According to r2SCAN+rVV10//rev-vdW-DF2, the elementary reaction NH<sub>3</sub>* + Br* → NH<sub>2</sub>* + HBr* on ε-TaN(10-11) with N termination (remark: the same calculation in rev-vdW-DF2 missed its lab check; probably too high; only an estimate, as no saddle converged) has an activation energy relative to the separately adsorbed reactants of 2.18 eV.
At the r2SCAN-D4//ωB97X-D3(BJ) level, the gas-phase dissociative electron attachment e⁻ + MeOCH2CH2OMe → CH3OCH2CH2 + OCH3⁻ (parent molecule: 1,2-dimethoxyethane) (remark: not checked against measurements) shows an E<sub>th</sub> (thermochemical, 0 K) of 1.79 eV.
At the HSE06-D3(BJ)//r2SCAN+rVV10 level, the reaction O-MoCl4* + Si2H6 → O-MoHCl3* + SiH2(SiH3)Cl (ligand swap with a co-reactant; following O-H* + MoCl5 → O-MoCl4* + HCl; the grafted Mo is bonded to one O of the surface) on α-cristobalite SiO2(101) with 4.9 single silanols per nm² (1.63 nm² cell) (remark: not checked against measurements) shows an adsorption energy of the reactant before it reacts (negative values mean binding) of -0.42 eV, a reaction energy ΔE, separated reactants → separated products of 0.01 eV, a reaction energy ΔE, separated reactants → adsorbed products (before desorption) of -0.69 eV and a desorption energy of the gas-phase product of 0.70 eV.
At the r2SCAN meta-GGA level, W on Al's site at the antiphase boundary on (110) in nickel monoaluminide (Pm-3m, #221) (R = 1/2[1-11], after in-plane sliding away from the ideal structure) (remark: not checked against measurements) shows a ΔE<sub>seg</sub> (site adjacent to the fault plane, nearest position, negative = segregation favored) of -0.283 eV.